vdW-DF3-opt1 predicts that Cu1 Ge1 Sr1(110) (I41md, #109) (7.6 Å film) (remark: doubtful: it includes the strain energy of another functional's geometry) has a surface energy σ of 0.96 J m-2. DFT-LDA gives Pt1 Te5(100) (P2/m, #10) (10.2 Å film) an electron work function of 4.90 eV. GGA-PBEsol gives the (110) surface of Sc2RuZn2 (I4/mmm) (9.1 Å film) a density of electronic states g(E) within roughly 0.2 eV on either side of the Fermi level of 0.633 states/eV per atom. GGA-PBEsol predicts that Mg3 Rh2 Y3 Zn1(10-10) (P-62m, #189) (6.4 Å film) has a surface energy σ of 1.29 J m-2. mBEEF predicts that neutral antisite C on the S sublattice in C3 Hf8 N3 S2 (P-3m1, #164) (48-atom cell) has a density of electronic states g(E) within roughly 0.4 eV on either side of the Fermi level of 0.250 states/eV per atom. DFT-LDA gives Cs2 F6 Rb1 Sc1(110) (Fm-3m, #225) (13.2 Å film) an ionization potential of 7.07 eV. r2SCAN+SOC gives Ta-site Bi in Ba3 O12 Ta4 (Im-3m, #229) (1 in 8) (remark: doubtful: it includes the strain energy of another functional's geometry) a substitutional energy of 5.94 eV. TASK predicts that Nb2 Si1(101) (I4/mcm, #140) (5.9 Å film) has a density of electronic states g(E) within roughly 0.2 eV on either side of the Fermi level of 0.654 states/eV per atom. GGA-PBEsol predicts that Co2 Ni1 Rh1(100) (I4/mmm, #139) (7.1 Å film) has a net spin moment of 1.35 μ_B/atom. vdW-DF-cx predicts that As1 Ga1 In3 N3 (Pm, #6) has a calculated E_g of 0.00 eV. GGA-PBEsol gives Au3 C6 Li1 Na2 (R32, #155) a heat of formation of 0.34 eV/atom. GGA-PBEsol gives Ba3 Ga2 Pt7(100) (C2/m, #12) (13.8 Å film) a density of electronic states g(E) within roughly 0.2 eV on either side of the Fermi level of 0.446 states/eV per atom. GGA-PBEsol gives Zr substituting for W (site 2 of 2) in monoclinic WO3 (P21/c) (1 in 8) (remark: doubtful: the moment doesn't fit the electron count, so bands are partly filled on this k-mesh) a calculated largest energy gap near the Fermi level of 1.486 eV and a calculated HOMO-LUMO energy gap ΔE_HL of 0.000 eV. When undoped WO3 (P21/c) is measured, the band gap is 2.6 eV (bulk). MACE-MPA-0 (machine-learned potential) predicts that Al1 Ir6 Nb2 Si3 (I4mm, #107) has a mean atomic volume of 14.1 Å³/atom. r2SCAN meta-GGA predicts that a neutral O monovacancy (next to 1 Bi) in Bi1 Gd6 O12 (R-3, #148) (38-atom cell) has a density of electronic states g(E) within roughly 0.4 eV on either side of the Fermi level of 0.004 states/eV per atom, a net spin magnetisation per cell of 84 μB and a largest atomic spin magnetic moment of 6.919 μB. HSE06 hybrid DFT predicts that Cr1 Fr1 Se2 (R3m, #160) has a reciprocal of the direction-averaged inverse hole effective mass of 0.505 m0 and a largest atomic spin magnetic moment of 3.255 μB.